a-HfO2 (6.7 OH/nm²), reaction O-H* + Hf(MeCp)2Me(OMe) → O-Hf(MeCp)2(OMe)* + CH4 (Hf(MeCp)2Me(OMe) = methoxo(methyl)bis(methylcyclopentadienyl)hafnium) at a full inhibitor layer of (dimethylamino)trimethylsilane (bound by SiMe3(NMe2) + H* → SiC3H9* + C2H7N; 2.5 per nm²), 1.19 nm² periodic slab model by r2SCAN+rVV10 (remark: a spectator ligand has slipped on or left its metal; one patch of a glass that a learned potential made) → Bader charge of the reacting O atom at the transition state -1.29 e, Bader charge of the reacting H atom at the transition state 0.48 e, Bader charge of the reacting Hf atom at the transition state 2.41 e, Bader charge of the reacting C atom at the transition state -0.46 e
zinc-blende GeSi, Er on Ge's site by DD-RSH-CAM (remark: this method missed its lab check) → upper limit of the stable charge-state range 1 e, lowest stable charge state -1 e
5-atom molybdenum nucleus on the clean MgO(100) surface, most stable 3D or vertical isomer by r2SCAN+rVV10 → shortest intracluster Mo–Mo distance 2.22 Å, minimum distance to surface O atoms 2.06 Å, cluster net charge from Bader analysis -0.18 e, μ_spin(cluster), Hirshfeld 1.7 Bohr magnetons, cluster adhesion energy referenced to the unrelaxed gas-phase cluster in its supported shape (positive means bound) 4.25 eV
alpha-quartz SiO2, pair made of Hf incorporated on the Si sublattice and a native O interstitial (Hf_Si–O_i), charge 0, atom: Hf with 5 O at 1.92 to 2.14 Å, part of the defect by r2SCAN → ground-state q_Bader(Hf) 2.59 e